Calculated properties

half-Heusler HfNiSn (space group F-43m), (331) surface, no spin
functional: r²SCAN+rVV10
remark: may be polar
surface energy σ: 2.42 J/m²

CeIr2B (space group P6222), (11-20) surface
functional: r²SCAN
surface energy σ: 1.61 J/m²

orthorhombic Pd3Te2 (space group Cmcm), (131) face
functional: r²SCAN
surface energy σ: 0.58 J/m²

monoclinic NaBaBO3 (space group C2/m), (110) face
functional: r²SCAN
surface energy σ: 0.73 J/m²